DFT results

According to DFT (r2SCAN), neutral V_Se in Na3LiMo6Se8 in P-1 has a change in net magnetic moment per vacancy of 0.00 μ_B.